Fe3Pt4Ni5 [Pmmm], Zn substituting for Pt (site 1 of 2), 25% Zn
functional: DFT (r2SCAN)
lattice constant a: 3.693 Å
lattice constant b: 3.641 Å
lattice constant c: 11.15 Å
mean distance from the doped site to its 12 nearest neighbours: 2.604 Å
change in volume per atom: -1.638 %

Ti2CTe2 [I4/mmm], sheet, 1 layer
functional: PET-MAD-S 1.6 (machine-learned potential)
remark: doubtful: it includes the strain energy of another functional's geometry
energy of formation: -0.61 eV per atom

InKTe2(101) slab [I4/mcm, tetragonal], 8.5 Å thick film
functional: rSCAN
electron affinity: 3.41 eV

Al2As4In3P [R3m, rhombohedral]
functional: SevenNet-0 (machine-learned potential)
remark: without LO-TO splitting
top optical phonon: 325 cm⁻¹

AsPPt10Tl2 [Pmmm, orthorhombic], neutral native Pt interstitial, supercell size: 28 atoms
functional: DFT (PBEsol)
largest shift of a host atom: 0.322 Å

gallium(II) chloride (GaCl2) [Pnna, orthorhombic], (001) slab, 14.2 Å thick film
functional: DFT (r2SCAN)
ionization potential: 7.40 eV

STeW [R3m, rhombohedral], S-site As, 1/12 substitution
functional: PBE+D3(BJ)
lattice constant a: 3.344 Å
lattice constant c: 19.07 Å
mean distance from the doped site to its 3 nearest neighbours: 2.548 Å
change in volume per atom: -0.203 %

Al4NiTi(010) slab [Amm2, orthorhombic], 5.9 Å thick film
functional: rSCAN
remark: doubtful: it includes the strain energy of another functional's geometry
surface energy: 1.63 J/m²